Simulation summary

According to r2SCAN, the (111) facet of Zr₃Cu₃O (space group Fd3̄m) has an adsorption energy of whole H2 in r2SCAN of -0.49 eV.
According to r2SCAN, the (010) facet of Ir₂Hg₂B (space group Cmcm) (remark: perhaps lowered by a distortion) has a surface energy of 0.59 J/m².